Q: What does r2SCAN+rVV10 give for MoMn2Cl7 (C2)?
A: The ρ_calc is 3.37 g/cm^3, the ΔE vs. competing phases is 37 meV/atom and the cohesive energy E_c is 3.68 eV atom⁻¹.

Task: estimate the r²SCAN result for Al4Pt4Y (P4/nmm).
Answer: heat of formation -1.12 eV atom⁻¹

Task: estimate the the RPA on the volume (on PBEsol's orbitals) result for ordered Cs0.8K0.2Br (P4/mmm).
Answer: equilibrium volume V_0 within the random phase approximation (RPA) 37.36 Å^3/atom

Task: estimate the r2SCAN+rVV10 result for PdCu2Tl2O4 (I4/mmm).
Answer: largest site-resolved magnetic moment 0.46 μB, magnetisation μ_0M 0.00 T, absolute value of the spin polarization at E_F 0.0 % and E(lowest non-FM order) − E(FM) -52.9 meV per magnetic atom